According to DFT-r2SCAN, Ba8PtSi2O14 (space group C2/m) has an energy of formation of -2.88 eV per atom.
According to r2SCAN+rVV10, BiICl4 (space group C2/c) has an energy above hull of 56 meV/atom, a cohesive energy of 2.39 eV/atom, a density of 4.02 g/cm³ and a formation energy with spin-orbit coupling of -0.778 eV/atom.